DFT results

Calculations on the second intermediate in the aqueous cleavage of the Si-N bond of Si(NH2)3-NHSiH3 (a cluster model of silicon nitride) by water (helped by H3PO4) (3 further explicit waters, etchant at 1 mol/L, associative path; at this point: adduct) with ωB97M-V/SMD//B3LYP-D4 yield a Wiberg index of the scissile Si–N bond to the leaving group of 0.80, an IAO charge on the central Si atom of 1.74 e, an IAO charge q(N) of the leaving atom of -1.18 e and a WBI of the newly formed Si–O bond of 0.41.
With ωB97M-V/SMD//B3LYP-D4, we obtain for the second intermediate in the aqueous cleavage of the Si-N bond of Si(OH)3-NH2 (a cluster model of silicon nitride) by acid hydrolysis with H3O⁺ (6 further explicit waters, etchant at 1 mol/L, associative path; at this point: adduct) a Wiberg index of the scissile Si–N bond to the leaving group of 0.41, an IAO charge on the central Si atom of 1.86 e and an IAO charge q(N) of the leaving atom of -0.76 e.
Calculations on the third intermediate in the aqueous cleavage of the Si-N bond of Si(NH2)F2-NHSiH3 (a cluster model of silicon nitride) by H3PO4 (3 further explicit waters, etchant at 1 mol/L, associative path; at this point: adduct) with ωB97M-V/SMD//B3LYP-D4 yield a Wiberg index of the scissile Si–N bond to the leaving group of 0.47, an IAO charge on the central Si atom of 1.89 e and an IAO charge q(N) of the leaving atom of -0.92 e.
With ωB97M-V/SMD//B3LYP-D4, we obtain for the second transition state in the aqueous cleavage of the Si-N bond of Si(NH2)2(OH)-NHSiH3 (a cluster model of silicon nitride) by water (helped by H3PO4) (3 further explicit waters, etchant at 1 mol/L, associative path; at this point: 2 H transfers) a Wiberg index of the scissile Si–N bond to the leaving group of 0.73, an IAO charge on the central Si atom of 1.76 e and an IAO charge q(N) of the leaving atom of -1.17 e.
With ωB97M-V/SMD//B3LYP-D4, we obtain for the third transition state in the aqueous cleavage of the Si-N bond of Si(NH2)3-NHSi(CH3)3 (a cluster model of SiCN) by acid hydrolysis with H3O⁺ (3 further explicit waters, etchant at 1 mol/L, associative path; at this point: 2 H transfers) a Wiberg index of the scissile Si–N bond to the leaving group of 0.78, an IAO charge on the central Si atom of 1.72 e and an IAO charge q(N) of the leaving atom of -1.16 e.
Calculations on the second intermediate in the aqueous cleavage of the Si-N bond of Si(OH)2F-NHSiH3 (a cluster model of silicon nitride) by F⁻ (3 further explicit waters, etchant at 1 mol/L, associative path; at this point: adduct) with ωB97M-V/SMD//B3LYP-D4 yield a Wiberg index of the scissile Si–N bond to the leaving group of 0.41, an IAO charge on the central Si atom of 1.94 e and an IAO charge q(N) of the leaving atom of -0.96 e.
Calculations on the second intermediate in the aqueous cleavage of the Si-N bond of Si(NHSiH3)(OSiH3)(OH)-NHSiH3 (a cluster model of silicon oxynitride) by OH⁻ (3 further explicit waters, etchant at 1 mol/L, associative path; at this point: adduct) with ωB97M-V/SMD//B3LYP-D4 yield a Wiberg index of the scissile Si–N bond to the leaving group of 0.34, an IAO charge on the central Si atom of 1.79 e and an IAO charge q(N) of the leaving atom of -0.94 e.
Calculations on the intermediate in the aqueous cleavage of the Si-N bond of SiH-NH at a corner of the cage Si4(NH)6, whose other corners bear H (a cluster model of silicon nitride) by water (helped by H3PO4) (3 further explicit waters, etchant at 1 mol/L, associative path; at this point: adduct) with ωB97M-V/SMD//B3LYP-D4 yield a Wiberg index of the scissile Si–N bond to the leaving group of 0.41, an IAO charge on the central Si atom of 1.47 e, an IAO charge q(N) of the leaving atom of -0.95 e and a WBI of the newly formed Si–O bond of 0.40.
With ωB97M-V/SMD//B3LYP-D4, we obtain for the first intermediate in the aqueous cleavage of the Si-N bond of Si(OH)3-NH2 (a cluster model of silicon nitride) by F⁻ (3 further explicit waters, etchant at 1 mol/L, associative path; at this point: adduct) a Wiberg index of the scissile Si–N bond to the leaving group of 0.73, an IAO charge on the central Si atom of 1.86 e, an IAO charge q(N) of the leaving atom of -1.02 e and a WBI of the newly formed Si–F bond of 0.45.
Calculations on the first TS along the Si-N cleavage path for attack of HCl on the silicon nitride model cluster Si(NH<sub>2</sub>)<sub>2</sub>F-NHSiH<sub>3</sub> (solvent: water) (3 further explicit waters, etchant at 1 mol/L, its parts already together, associative path; at this point: Si-O forms) with ωB97M-V/SMD//B3LYP-D4 yield a Wiberg index of the scissile Si–N bond to the leaving group of 0.82, an IAO charge on the central Si atom of 1.87 e, an IAO charge q(N) of the leaving atom of -1.20 e and a WBI of the forming Si–O bond of 0.12.
Calculations on the fourth transition state in the aqueous cleavage of the Si-N bond of SiF3-NHSiH3 (a cluster model of silicon nitride) by F⁻ with NH4⁺ (3 further explicit waters, etchant at 1 mol/L, its parts already together, associative path; at this point: 2 H transfers) with ωB97M-V/SMD//B3LYP-D4 yield a Wiberg index of the scissile Si–N bond to the leaving group of 0.41, an IAO charge on the central Si atom of 1.97 e and an IAO charge q(N) of the leaving atom of -0.94 e.
Calculations on the second intermediate in the aqueous cleavage of the Si-N bond of Si(OPO(OH)2)(OH)2-NHSiH3 (a cluster model of nitride in phosphoric acid) by water (helped by H3PO4) (3 further explicit waters, etchant at 1 mol/L, associative path; at this point: adduct) with ωB97M-V/SMD//B3LYP-D4 yield a Wiberg index of the scissile Si–N bond to the leaving group of 0.41, an IAO charge on the central Si atom of 1.87 e and an IAO charge q(N) of the leaving atom of -0.93 e.
Calculations on the second intermediate in the aqueous cleavage of the Si-N bond of Si(NH2)3-NHSiF3 (a cluster model of silicon nitride) by HF with H3O⁺ (3 further explicit waters, etchant at 1 mol/L, its parts already together, associative path; at this point: adduct) with ωB97M-V/SMD//B3LYP-D4 yield a Wiberg index of the scissile Si–N bond to the leaving group of 0.67, an IAO charge on the central Si atom of 1.76 e, an IAO charge q(N) of the leaving atom of -1.23 e and a WBI of the newly formed Si–O bond of 0.76.
Calculations on the first intermediate in the aqueous cleavage of the Si-N bond of Si(NH2)2F-NHSiH3 (a cluster model of silicon nitride) by acid hydrolysis with H3O⁺ (1 further explicit water, etchant at 1 mol/L, associative path; at this point: adduct) with ωB97M-V/SMD//B3LYP-D4 yield a Wiberg index of the scissile Si–N bond to the leaving group of 0.78, an IAO charge on the central Si atom of 1.82 e, an IAO charge q(N) of the leaving atom of -1.19 e and a WBI of the newly formed Si–O bond of 0.39.
Calculations on the third transition state for Si–N bond breaking in silicon nitride wet etching by aqueous OH⁻ (cluster model Si(NH<sub>2</sub>)(OH)<sub>2</sub>-NHSiH<sub>3</sub>) (3 further explicit waters, etchant at 1 mol/L, associative path; at this point: H transfer) with ωB97M-V/SMD//B3LYP-D4 yield a Wiberg index of the scissile Si–N bond to the leaving group of 0.70, an IAO charge on the central Si atom of 1.80 e and an IAO charge q(N) of the leaving atom of -1.18 e.
Calculations on the second intermediate in the aqueous cleavage of the Si-N bond of Si(NHSiH3)3-NH2 (a cluster model of silicon nitride) by water (helped by H2SO4) (3 further explicit waters, etchant at 1 mol/L, its parts already together, associative path; at this point: adduct) with ωB97M-V/SMD//B3LYP-D4 yield a Wiberg index of the scissile Si–N bond to the leaving group of 0.44, an IAO charge on the central Si atom of 1.72 e, an IAO charge q(N) of the leaving atom of -0.76 e and a WBI of the newly formed Si–O bond of 0.43.
With ωB97M-V/SMD//B3LYP-D4, we obtain for the first intermediate in the aqueous cleavage of the Si-N bond of Si(NHSiH3)(NH2)2-NH2 (a cluster model of silicon nitride) by HF with H3O⁺ (3 further explicit waters, etchant at 1 mol/L, its parts already together, associative path; at this point: adduct) a Wiberg index of the scissile Si–N bond to the leaving group of 0.89, an IAO charge on the central Si atom of 1.73 e, an IAO charge q(N) of the leaving atom of -1.02 e and a WBI of the newly formed Si–O bond of 0.43.
With ωB97M-V/SMD//B3LYP-D4, we obtain for the fifth intermediate in the aqueous cleavage of the Si-N bond of Si(NH2)3-N(CH3)SiH3 (a cluster model of SiCN) by acid hydrolysis with H3O⁺ (3 further explicit waters, etchant at 1 mol/L, associative path; at this point: adduct) a Wiberg index of the scissile Si–N bond to the leaving group of 0.48, an IAO charge on the central Si atom of 1.72 e and an IAO charge q(N) of the leaving atom of -0.80 e.
Calculations on the second transition state for cleavage of the Si-N bond in the silicon nitride cluster model Si(NHSiH<sub>3</sub>)<sub>2</sub>(OH)-NHSiH<sub>3</sub> by aqueous NH<sub>2</sub>O⁻ (3 further explicit waters, etchant at 1 mol/L, associative path; at this point: H transfer) with ωB97M-V/SMD//B3LYP-D4 yield a Wiberg index of the scissile Si–N bond to the leaving group of 0.50, an IAO charge on the central Si atom of 1.72 e and an IAO charge q(N) of the leaving atom of -1.03 e.
With ωB97M-V/SMD//B3LYP-D4, we obtain for the fifth transition state in the aqueous cleavage of the Si-N bond of Si(NHSiH3)F2-NHSiH3 (a cluster model of silicon nitride) by HF with H3O⁺ (3 further explicit waters, etchant at 1 mol/L, its parts already together, associative path; at this point: H transfer) a Wiberg index of the scissile Si–N bond to the leaving group of 0.45, an IAO charge on the central Si atom of 1.92 e and an IAO charge q(N) of the leaving atom of -0.93 e.
Calculations on the first intermediate in the aqueous cleavage of the Si-N bond of Si(NH2)3-NH2 (a cluster model of silicon nitride) by H3PO4 with H3O⁺ (3 further explicit waters, etchant at 1 mol/L, its parts already together, associative path; at this point: adduct) with ωB97M-V/SMD//B3LYP-D4 yield a Wiberg index of the scissile Si–N bond to the leaving group of 0.48, an IAO charge on the central Si atom of 1.74 e, an IAO charge q(N) of the leaving atom of -0.78 e and a WBI of the newly formed Si–O bond of 0.46.
With ωB97M-V/SMD//B3LYP-D4, we obtain for the fourth transition state in the aqueous cleavage of the Si-N bond of Si(NH2)2(OH)-NHSiH3 (a cluster model of silicon nitride) by acetic acid (3 further explicit waters, etchant at 1 mol/L, associative path; at this point: Si-O forms) a Wiberg index of the scissile Si–N bond to the leaving group of 0.73, an IAO charge on the central Si atom of 1.78 e, an IAO charge q(N) of the leaving atom of -1.18 e and a WBI of the forming Si–O bond of 0.12.
Calculations on the third transition state in the aqueous cleavage of the Si-N bond of Si(NH2)F2-N(SiH3)2 (a cluster model of silicon nitride) by F⁻ (3 further explicit waters, etchant at 1 mol/L, associative path; at this point: H transfer) with ωB97M-V/SMD//B3LYP-D4 yield a Wiberg index of the scissile Si–N bond to the leaving group of 0.45, an IAO charge on the central Si atom of 1.89 e and an IAO charge q(N) of the leaving atom of -1.18 e.
With ωB97M-V/SMD//B3LYP-D4, we obtain for the first intermediate in the aqueous cleavage of the Si-N bond of Si(NH2)3-N(SiH3)2 (a cluster model of silicon nitride) by HF with HCl (3 further explicit waters, etchant at 1 mol/L, its parts already together, associative path; at this point: adduct) a Wiberg index of the scissile Si–N bond to the leaving group of 0.74, an IAO charge on the central Si atom of 1.72 e, an IAO charge q(N) of the leaving atom of -1.33 e and a WBI of the newly formed Si–O bond of 0.41.
Calculations on the first intermediate in the aqueous cleavage of the Si-N bond of Si(NH2)(OH)2-N(SiH3)2 (a cluster model of silicon nitride) by water (3 further explicit waters, in pure water, associative path; at this point: adduct) with ωB97M-V/SMD//B3LYP-D4 yield a Wiberg index of the scissile Si–N bond to the leaving group of 0.64, an IAO charge on the central Si atom of 1.81 e and an IAO charge q(N) of the leaving atom of -1.34 e.
Calculations on the third transition state for Si–N bond breaking in silicon nitride wet etching by aqueous HF<sub>2</sub>⁻ (cluster model Si(NHSiH<sub>3</sub>)(NH<sub>2</sub>)<sub>2</sub>-NHSiH<sub>3</sub>) (3 further explicit waters, etchant at 1 mol/L, associative path; at this point: H transfer) with ωB97M-V/SMD//B3LYP-D4 yield a Wiberg index of the scissile Si–N bond to the leaving group of 0.75, an IAO charge on the central Si atom of 1.76 e and an IAO charge q(N) of the leaving atom of -1.18 e.
With ωB97M-V/SMD//B3LYP-D4, we obtain for the sixth transition state in the aqueous cleavage of the Si-N bond of Si(NH2)2(OH)-N(SiH3)2 (a cluster model of silicon nitride) by HF (3 further explicit waters, etchant at 1 mol/L, associative path; at this point: Si-N breaks) a Wiberg index of the scissile Si–N bond to the leaving group of 0.16, an IAO charge on the central Si atom of 1.82 e and an IAO charge q(N) of the leaving atom of -1.13 e.
Calculations on TS1 for Si–N bond cleavage in Si(CH<sub>3</sub>)<sub>3</sub>-NHSiH<sub>3</sub> (SiCN cluster model) by aqueous HF<sub>2</sub>⁻ (3 further explicit waters, etchant at 1 mol/L, associative path; at this point: Si-F forms) with ωB97M-V/SMD//B3LYP-D4 yield a Wiberg index of the scissile Si–N bond to the leaving group of 0.54, an IAO charge on the central Si atom of 1.48 e, an IAO charge q(N) of the leaving atom of -0.97 e and a WBI of the forming Si–F bond of 0.10.
With ωB97M-V/SMD//B3LYP-D4, we obtain for the fourth transition state in the aqueous cleavage of the Si-N bond of Si(NH2)3-NHSiF3 (a cluster model of silicon nitride) by HF (3 further explicit waters, etchant at 1 mol/L, associative path; at this point: Si-N breaks) a Wiberg index of the scissile Si–N bond to the leaving group of 0.07, an IAO charge on the central Si atom of 1.85 e and an IAO charge q(N) of the leaving atom of -1.25 e.
Calculations on the first intermediate in the aqueous cleavage of the Si-N bond of Si(CH2SiH3)(OH)2-NHSiH3 (a cluster model of SiCN) by F⁻ (3 further explicit waters, etchant at 1 mol/L, associative path; at this point: adduct) with ωB97M-V/SMD//B3LYP-D4 yield a Wiberg index of the scissile Si–N bond to the leaving group of 0.71, an IAO charge on the central Si atom of 1.76 e, an IAO charge q(N) of the leaving atom of -1.16 e and a WBI of the newly formed Si–F bond of 0.41.
Calculations on the second transition state in the aqueous cleavage of the Si-N bond of SiH-NH at a corner of the cage Si4(NH)6, whose other corners bear H (a cluster model of silicon nitride) by water (helped by H3PO4) (3 further explicit waters, etchant at 1 mol/L, associative path; at this point: Si-N breaks and H transfer) with ωB97M-V/SMD//B3LYP-D4 yield a Wiberg index of the scissile Si–N bond to the leaving group of 0.36, an IAO charge on the central Si atom of 1.48 e and an IAO charge q(N) of the leaving atom of -0.96 e.
Calculations on the second intermediate in the aqueous cleavage of the Si-N bond of Si(NH2)2-NH in the ring Si(NH2)2NH(SiH2NH) (a cluster model of silicon nitride) by F⁻ (3 further explicit waters, etchant at 1 mol/L, associative path; at this point: adduct) with ωB97M-V/SMD//B3LYP-D4 yield a Wiberg index of the scissile Si–N bond to the leaving group of 0.32, an IAO charge on the central Si atom of 1.78 e, an IAO charge q(N) of the leaving atom of -1.00 e and a WBI of the newly formed Si–F bond of 0.51.